Simulation summary

ordered YTe0.5Se0.5 (P6_3/mmc) by r²SCAN+D3(BJ)-ATM+SOC => average DOS within approximately ±0.4 eV of the Fermi level 0.358 states/eV per atom
ordered Zr0.2Ti0.8S2 (P-3m1), neutral point defect S(Ti) (site 2 of 2), 45-atom cell by rVV10 (remark: doubtful: the average over energy may be far from the value at the Fermi level itself, and can even change the other way) => average DOS within approximately ±0.4 eV of the Fermi level 0.185 states/eV per atom
Ru2NiB2 (P4/mbm), neutral point defect V(B), 40-atom cell by HSE06 => average DOS within approximately ±0.4 eV of the Fermi level 0.447 states/eV per atom
Ni2Ru2Co4Si3Ge (Pm) by LDA => average DOS within approximately ±0.4 eV of the Fermi level 0.948 states/eV per atom, spin polarization P close to the Fermi level -5.97 %, largest atomic spin magnetic moment 0.309 Bohr magnetons
A15 Nb3Sn (Pm-3n), Ga substituting for Sn, 1 in 8 by HSE06 => average DOS within approximately ±0.4 eV of the Fermi level 0.934 states/eV per atom
Pd4Ag3Te (I4/mmm), neutral point defect Ag(Pd), 32-atom cell by PBEsol => average DOS within approximately ±0.4 eV of the Fermi level 0.438 states/eV per atom
Y4AuGaO (P2_1/m), neutral point defect Ga(Y) (next to 1 O), 28-atom cell by r2SCAN => average DOS within approximately ±0.4 eV of the Fermi level 0.447 states/eV per atom
VPt12Zn3 (P4/mmm), point defect Ni(Pt) (site 2 of 5), 8.33% Ni by N12 => average DOS within approximately ±0.4 eV of the Fermi level 0.873 states/eV per atom
Pd6InSb (P-6m2) by r2SCAN => average DOS within approximately ±0.4 eV of the Fermi level 0.409 states/eV per atom, shear modulus (VRH average) 41.42 GPa, isotropic Young's modulus in the Voigt–Reuss–Hill (VRH) scheme 114.5 GPa, elastic constant C11 238.8 GPa, elastic constant C12 128.8 GPa, elastic constant C13 118.7 GPa
TaNb3W3Mo (R3m), neutral Nb vacancy (next to 3 Mo, 6 Nb, 1 Ta and 4 W), 32-atom cell by WC => average DOS within approximately ±0.4 eV of the Fermi level 0.773 states/eV per atom
Zr4Bi3 (I-43d), point defect Sb(Bi), 1 in 12 by r2SCAN => average DOS within approximately ±0.4 eV of the Fermi level 0.739 states/eV per atom
Sr2AuBi (P4/mmm), neutral point defect Au(i), 32-atom cell by HSE06 => average DOS within approximately ±0.4 eV of the Fermi level 0.258 states/eV per atom
SrCaIr2Si2 (P4mm), neutral point defect V(Si) (site 1 of 2), 24-atom cell by r²SCAN-L => average DOS within approximately ±0.4 eV of the Fermi level 0.500 states/eV per atom
TaWS4 (P-6m2) by r²SCAN+rVV10 => average DOS within approximately ±0.4 eV of the Fermi level 0.333 states/eV per atom
MgYAg (P-62m) by BEEF-vdW => average DOS within approximately ±0.4 eV of the Fermi level 0.888 states/eV per atom
ordered Sn0.6Ge0.4 (Cm) by LDA => average DOS within approximately ±0.4 eV of the Fermi level 0.106 states/eV per atom
Nb4MoS10 (R3m), neutral point defect V(S) (site 1 of 10), 45-atom cell by HSE06+D3(BJ) => average DOS within approximately ±0.4 eV of the Fermi level 0.437 states/eV per atom
Ca2Ni4CuGe3 (P-4m2), neutral point defect Ni(Ge) (4-fold site), 30-atom cell by rMS-RPBEl => average DOS within approximately ±0.4 eV of the Fermi level 0.639 states/eV per atom
BaCrS3 (P63/mmc), Yb substituting for Ba, 25% Yb by HSE06 => average DOS within approximately ±0.4 eV of the Fermi level 0.305 states/eV per atom, spin polarization P close to the Fermi level 46.54 %, total spin magnetic moment of the cell 8.122 Bohr magnetons, largest atomic spin magnetic moment 2.364 Bohr magnetons
MgTiPd (P4/nmm), point defect Ta(Ti), 1 in 8 by HSE06 => average DOS within approximately ±0.4 eV of the Fermi level 0.435 states/eV per atom
Y8P3Se4S (R-3m) by HSE06 => average DOS within approximately ±0.4 eV of the Fermi level 0.288 states/eV per atom
Ag2InSnTe4 (I-42m), point defect Na(Ag), 1 in 8 by PBEsol => average DOS within approximately ±0.4 eV of the Fermi level 0.274 states/eV per atom
MgFe2 (Fd-3m) by r2SCAN => average DOS within approximately ±0.4 eV of the Fermi level 0.769 states/eV per atom, spin polarization P close to the Fermi level -53.84 %, largest atomic spin magnetic moment 2.746 Bohr magnetons
YHf5N6 (C2/m), neutral point defect N(i), 36-atom cell by PBEsol => average DOS within approximately ±0.4 eV of the Fermi level 0.236 states/eV per atom
MgLa2Zn3In4 (P-4m2) by HSE06 => average DOS within approximately ±0.4 eV of the Fermi level 0.283 states/eV per atom
Sc4RuIr3 (I4/mmm), Nb substituting for Sc, 1 in 16 by HSE06 => average DOS within approximately ±0.4 eV of the Fermi level 0.159 states/eV per atom
NiPtSe4 (P1) by HSE06 => average DOS within approximately ±0.4 eV of the Fermi level 0.277 states/eV per atom
MgTi2Sn (P4/mmm) by AM05 => average DOS within approximately ±0.4 eV of the Fermi level 1.043 states/eV per atom
TiTa2NbC4 (P4/mmm), neutral point defect Ta(Nb), 32-atom cell by HSE03 => average DOS within approximately ±0.4 eV of the Fermi level 0.272 states/eV per atom
Ca4In2O (I41/amd) by SG4 => average DOS within approximately ±0.4 eV of the Fermi level 0.336 states/eV per atom
Hf2ZrCr2N5 (R-3m), neutral point defect Hf(Zr), 40-atom cell by r²SCAN+rVV10 => average DOS within approximately ±0.4 eV of the Fermi level 0.279 states/eV per atom, spin polarization P close to the Fermi level 3.27 %, total spin magnetic moment of the cell 21.85 Bohr magnetons, largest atomic spin magnetic moment 2.577 Bohr magnetons
Mg4Sc5Ni (P4/mmm), point defect Cd(Mg) (site 1 of 2), 25% Cd by PBEsol => average DOS within approximately ±0.4 eV of the Fermi level 1.000 states/eV per atom